Computed values

| compound | symmetry | case | theory | remark | isotropic ²⁹Si hyperfine coupling a [MHz] | axial ²⁹Si hyperfine coupling b (A∥ = a + 2b) [MHz] |
|---|---|---|---|---|---|---|
| β-Si₃N₄ | P6₃/m, hexagonal | substitutional Au impurity at the Si site (Au_Si), charge +1, spin 1, about C1 symmetry, nucleus: Si with 4 N at 1.70 to 1.76 Å, 1.76 Å from the atom with the most spin | HSE | the isotropic part lacks core polarization | 6.56 | -0.29 |